compound & symmetry & system & theory & remark & result & experiment \\
\hline
L10 TiGa & P4/mmm & - & DFT (PBEsol) & - & average DOS within approximately ±0.2 eV of the Fermi level 0.708 states/eV per atom; mean Fermi velocity ⟨vF⟩ 4.216 10⁵ m/s & - \\
monoclinic Hf2TaNb2C5 & C2/m & - & rev-vdW-DF2 & - & cell volume per atom 11.5 Å^3/atom & - \\
monoclinic Sn2SiGe3 & Cm & - & PET-OMAD-S (machine-learned potential) & - & ΔHf 0.05 eV atom⁻¹ & - \\
pyrite FeS2 & Pa-3 & (001) surface, 10.7 Å film & DFT (PBEsol) & doubtful & electron affinity (EA) 4.41 eV & - \\
orthorhombic Au2O3(010) surface & Fdd2 & 12.8-Å-thick slab & DFT (LDA) & - & valence band maximum below the vacuum level 6.89 eV & - \\
orthorhombic Al3P2Sb & Imm2 & - & PET-MAD-S 1.6 (machine-learned potential) & - & cell volume per atom 23.2 Å^3/atom & - \\
orthorhombic Ga2AlNAs2(010) surface & Imm2 & 3.8-Å-thick slab & DFT (PBE) & - & valence band maximum below the vacuum level 4.50 eV & - \\
tetragonal CuVOTe(100) surface & P4/nmm & 3.6-Å-thick slab & DFT (PBEsol) & doubtful & average DOS within approximately ±0.2 eV of the Fermi level 0.381 states/eV per atom; spin polarisation near the Fermi level 84.08 % & - \\
corundum-type In2O3 & R-3c & (10-11) surface, 9.2 Å film & SCAN & - & computed electronic band gap 1.24 eV & bulk In2O3 (corundum (α), R-3c): optical gap = 3.7 eV \\
chalcopyrite CuGaSe2 & I-42d & (110) surface, 6.0 Å film & DFT (LDA) & - & electron affinity (EA) 4.70 eV & CuGaSe2 (I-42d): electron affinity = 4 eV \\
TaWMo2 & Cmm2 & - & SevenNet-0 (machine-learned potential) & without LO-TO splitting & highest optical phonon frequency at Γ 177 cm^-1 & - \\
orthorhombic AuCuSb & Pmm2 & neutral Sb monovacancy (next to 6 Au and 3 Cu), 24-atom supercell, elemental reference states & SevenNet-l3i5 (machine-learned potential) & doubtful: it relaxed to a cell whose proportions differ from the given one's by over 8% & formation energy 0.79 eV & - \\
VF4 & - & substitutional O impurity at the F site (1-fold site) in a sheet, dopant: O, 12.5% & hybrid DFT (HSE06) & - & computed energy of the lowest unoccupied state relative to the highest occupied state 3.003 eV; total magnetic moment per cell 1 μB; maximum local spin moment 0.974 μB & - \\
trigonal CaAl2CGe & P3m1 & neutral Ge monovacancy, 30-atom supercell, elemental reference states & SCAN & doubtful: it includes the strain energy of another functional's geometry & formation energy 1.57 eV & - \\
rhombohedral InSnPBr & R3m & neutral Sn monovacancy, 28-atom host supercell & DFT (r2SCAN) & - & average DOS within approximately ±0.4 eV of the Fermi level 0.332 states/eV per atom & - \\
Ta2PdS6 & C2/m & neutral S vacancy (site 1 of 3), 27-atom cell, from the pure elements & PET-MAD-S 1.6 (machine-learned potential) & doubtful: it includes the strain energy of another functional's geometry & formation energy 1.58 eV & - \\